DFT results

3R-LiTiS2 (R-3m), Br substituting for S, 5.56% Br by PBEsol → density of states within about 0.4 eV of the Fermi level 0.450 states/eV per atom
monoclinic Au2CuTe4 (No. 12), neutral vacant copper site, 28-atom supercell by HISS → density of states within about 0.4 eV of the Fermi level 0.412 states/eV per atom
tetragonal Ge3TaTi4 (No. 140), neutral vacant titanium site, 32-atom supercell by PBEsol → density of states within about 0.4 eV of the Fermi level 0.830 states/eV per atom
NbPt5Cu2 (C2/m), neutral Nb-on-Pt antisite (next to 4 Nb and 8 Pt), 32-atom cell by r2SCAN → density of states within about 0.4 eV of the Fermi level 0.565 states/eV per atom